At the Boltzmann equation in PET-MAD (on a structure that the potential relaxed and DFT didn't) level, ZnLuPO (P4/nmm) (temperature: 300) shows a directionally averaged lattice contribution to the thermal conductivity at 300 K (MLFF + BTE) of 6.40 W/(m·K), a maximum directional lattice thermal conductivity κ_lat at T = 300 K (BTE with MLIP force constants) of 8.50 W/(m·K), a lattice thermal conductivity along the least conductive direction at 300 K (BTE, machine-learned potential) of 2.20 W/(m·K), a highest-to-lowest directional ratio of lattice thermal conductivity κl at 300 K obtained by solving the BTE with a machine learning potential (MLP) of 3.90, a Tr(κL)/3 of the isotope-pure crystal at 300 K from the phonon Boltzmann equation with an ML interatomic potential of 6.50 W/(m·K) and an average phonon linewidth-to-frequency ratio at 300 K from the Boltzmann transport equation with a machine-learned interatomic potential of 2.0 %.
At the optB86b-vdW level, the potassium sodium gold phosphide KNa2Au3P2 (R-3m) shows a ρ_calc of 6.61 g/cc and a decomposition energy ΔEd (compound minus competing phases) of -3 meV atom⁻¹.
According to HSE, the beryllium thorium oxide BeThO3 (P21/m) has a calculated energy gap of 5.8 eV.
At the r²SCAN level, KReO4 (I41/a) (temperature: 300) shows a phonon thermal conductivity κph in the direction where it is highest, from the Boltzmann equation with r2SCAN at 300 K of 0.99 W/(m·K), a directionally averaged lattice thermal conductivity κl at 300 K for a monoisotopic composition (Peierls–Boltzmann equation, r2SCAN) of 0.96 W/(m·K), a four-phonon (4ph) share of scattering among the phonons responsible for heat transport at 300 K from the Peierls–Boltzmann equation in r2SCAN of 19 % and a phonon mean free path at which the normalized cumulative κL reaches 0.5 (BTE with r2SCAN, T = 300 K) of 11.5 nm.
According to r2SCAN+rVV10, LaIn2I5 (Amm2) has a minimum interband spacing to the next-higher band over near-edge electron states of 0.03 eV, a smallest energy separation to the next band among states near the valence band maximum of 0.01 eV, a splitting between the spin-up and spin-down conduction band minima of 0.00 eV, an energy separation between the VBM and the opposite-spin valence band edge of 0.00 eV and an avg. intralayer hole eff. mass of 0.34 mₑ.
At the a calculation of effective masses (r2SCAN on HSE06's structure, without spin-orbit coupling) level, LiGaGe2O6 (R3) shows a direction-averaged hole mass of 3.09 mₑ, a conduction-band density of states effective mass of 0.32 mₑ, a minimum directional electron effective mass of 0.32 mₑ, a largest principal value of the conduction-band effective mass tensor of 0.33 mₑ, an energy separation to the next conduction band at the CBM of 3.68 eV and a m*_DOS,h of 10.19 mₑ.
At the r²SCAN level, Mg2Pt3Al (P4/mmm) shows a heat of formation of -1.0 eV per atom.
According to r²SCAN, the calcium iron nitride Ca2FeN2 (C2/m) has a conduction-band density of states effective mass of 2.69 mₑ, a minimum directional electron effective mass of 0.45 mₑ, a largest principal value of the conduction-band effective mass tensor of 5.39 mₑ, an energy separation to the next conduction band at the CBM of 0.20 eV, a m*_DOS,h of 3.06 mₑ and a mh* along the lightest direction of 1.00 mₑ.